First-principles data

Mg10FeO11 (No. 2) was studied in r2SCAN+U, where its average electron effective mass equals 11.00 m_e.
Within DFT-r2SCAN, TaV2Mo (No. 123) is found to have a spectral reflectance R(λ) at 450 nm of 56 %, a spectral reflectance R(λ) at 550 nm of 58 %, a spectral reflectance R(λ) at 633 nm of 55 % and a spectral reflectance R(λ) at 650 nm of 55 %.
SrSnTeO6 (No. 149) was studied in DFT-r2SCAN, where its average electron effective mass equals 0.45 m_e.
RbMg2Cl5 (No. 63) was studied in r2SCAN+rVV10, where its average Rb Bader charge equals 0.86 e, its average Mg Bader charge equals 1.74 e and its average Cl Bader charge equals -0.87 e.
Within DFT-r2SCAN, La2Pd3Ag6 (P-62m) is found to have a real part of the dielectric constant at a wavelength of 633 nm of -4.2 and an imaginary part of the dielectric function at 633 nm of 13.
Within DFT-r2SCAN, Ag3Cu2PuO6 (No. 12) is found to have a volume per atom of 14 A^3/atom.
Zn3BeO4 (No. 31) was studied in DFT-r2SCAN, where its average electron effective mass equals 0.31 m_e.
NbV5Ir2 (No. 115) was studied in DFT-r2SCAN, where its bare intraband plasma frequency ħω_p equals 3.94 eV, its position of the lowest plasmon resonance equals 10.56 eV, its quasi-static Q_LSPR (−ε_1/ε_2) at 633 nm equals 0.12, its total solar absorptance of an opaque surface equals 34 %, its light transmittance τ_v of a 10 nm layer equals 11 % and its hyperbolic bandwidth equals 0.00 eV.
La4Mg3Fe (No. 123) was studied in DFT-r2SCAN, where its maximum spin moment within an atomic sphere equals 3.06 μB.
Sr2ZnGa2 (No. 12) was studied in DFT-r2SCAN, where its hyperbolic bandwidth equals 0.00 eV and its mean imaginary dielectric constant ε₂ due to interband transitions at wavelengths of 800 to 2500 nm equals 27.
Within DFT-r2SCAN, Y8P3NS3 (No. 166) is found to have an elastic stiffness C11 of 162 GPa, an elastic stiffness C12 of 45.3 GPa, an elastic stiffness C13 of 60.2 GPa, an elastic stiffness C33 of 154 GPa, an elastic stiffness C44 of 75.5 GPa and an elastic stiffness C14 of -20.4 GPa.
Y2Pd3AgAl4 (No. 115) was studied in DFT-r2SCAN, where its absorption cross section per particle volume (C_abs/V) for a small sphere immersed in water, 400 to 700 nm equals 34 μm²/μm³ and its absorption cross section per particle volume (C_abs/V) for a small sphere immersed in water, 700 to 1350 nm equals 4.1 μm²/μm³.
Within DFT-r2SCAN, Rh4Ir2Pd (R-3m) is found to have an imaginary part of the interband dielectric function at 3 eV of 15 and an imaginary part of the interband dielectric function at 5 eV of 4.1.
Within r2SCAN+U, Ni7(PO4)6 (C2/m) is found to have a n(Ni 3d) per atom summed over filled states of 8.1, a barycentre of the filled part of the Ni 3d band referenced to the valence band edge E_v of -2.98 eV, a n(P 3p) per atom summed over filled states of 1.0, a barycentre of the filled part of the P 3p band referenced to the valence band edge E_v of -5.43 eV, a n(O 2p) per atom summed over filled states of 5.0 and a barycentre of the filled part of the O 2p band referenced to the valence band edge E_v of -3.42 eV.
Within DFT-r2SCAN, K4MgF6 (No. 167) is found to have a calculated VBM–CBM gap of 7.0 eV.
ordered CeIr2Ge0.5Si1.5 (No. 115) was studied in DFT-r2SCAN, where its magnitude of m_s(Ce) with SOC equals 0.64 μB.
V3(PO4)2 (No. 14) was studied in r2SCAN+U, where its energy above the hull (EAH) equals 23 meV per atom and its mass per unit volume equals 3.76 g/cm³.
Within r2SCAN+U, FeAlO(PO4) (No. 14) is found to have an elastic stiffness C44 of 42.2 GPa, an elastic stiffness C55 of 32.6 GPa, an elastic stiffness C66 of 47.7 GPa, an elastic stiffness C15 of 4.4 GPa, an elastic stiffness C25 of -6.7 GPa and an elastic stiffness C35 of 14.3 GPa.
Within DFT-HSE06, Cu3V2F12·12H2O (No. 2) is found to have a calculated VBM–CBM gap of 3.0 eV.
LiSrGa (No. 139) was studied in DFT-r2SCAN, where its volume per atom equals 26 A^3/atom.
Fr4KP4 (Cm) was studied in r2SCAN+rVV10, where its total magnetic moment per atom equals 0.0 μ_B/atom.
ScCo2Ni4 (No. 139) was studied in DFT-r2SCAN, where its imaginary part of the interband dielectric function at 3 eV equals 16 and its imaginary part of the interband dielectric function at 5 eV equals 6.4.
La3B4 (No. 71) was studied in DFT-r2SCAN, where its imaginary part of the interband dielectric function at 3 eV equals 9.6 and its imaginary part of the interband dielectric function at 5 eV equals 5.7.
KNpF6 (Fm-3m) was studied in DFT-r2SCAN, where its Np atomic magnetic moment μ(Np) equals 1.77 μB.
Within r2SCAN+rVV10, La2MgAlSe5 (No. 36) is found to have a resistivity–mean free path product along the worst axis of 744 ×10⁻¹⁶ Ω m².
Within r2SCAN + spin-orbit coupling, C22H18Br2N2O8 (No. 12) is found to have a VB spin splitting of 0.00 meV, a linear-in-k valence-band spin-splitting parameter of 0.00 eV Å, an energy separation of the spin-split conduction bands of 0.00 meV and a spin-splitting strength α in the conduction band of 0.00 eV Å.
Rb2SrP2O6 (C2/m) was studied in DFT-r2SCAN, where its magnitude of e²qQ/h at the Sr site equals 11.6 MHz, its maximum strontium nuclear quadrupole resonance (NQR) frequency equals 1.86 MHz, its EFG V_zz (P) equals -0.73 ×10²¹ V/m² and its asymmetry parameter η of the P EFG tensor equals 0.21.
Within DFT-r2SCAN, PbTaSe2 (No. 187) is found to have a bare intraband plasma frequency ħω_p of 4.45 eV, a smallest eigenvalue of the unscreened plasma frequency tensor of 2.58 eV, a position of the lowest plasmon resonance of 18.27 eV, a total solar absorptance of an opaque surface of 53 %, a light transmittance τ_v of a 10 nm layer of 44 % and a hyperbolic bandwidth of 0.39 eV.
PdAu3In (No. 63) was studied in DFT-r2SCAN, where its volume per atom equals 18 A^3/atom.
Within DFT-r2SCAN, Cu12Zn3Si (No. 123) is found to have a PDOS(E_F) of copper 3d orbitals per eV per atom of Cu of 0.098, a PDOS(E_F) of zinc 3d orbitals per eV per atom of Zn of 0.007 and a PDOS(E_F) of silicon 3p orbitals per eV per atom of Si of 0.51.
ScTiFe2 (No. 123) was studied in DFT-r2SCAN, where its EFG V_zz (Sc) equals -0.83 ×10²¹ V/m², its asymmetry parameter η of the Sc EFG tensor equals 0.00, its magnitude of e²qQ/h at the Sc site equals 4.41 MHz, its maximum scandium nuclear quadrupole resonance (NQR) frequency equals 0.946 MHz, its EFG V_zz (Ti) equals 2.94 ×10²¹ V/m² and its asymmetry parameter η of the Ti EFG tensor equals 0.00.
HfZrTiNi2Pd2As4 (Pm) was studied in DFT-r2SCAN, where its resistivity–mean free path product along the worst axis equals 179 ×10⁻¹⁶ Ω m².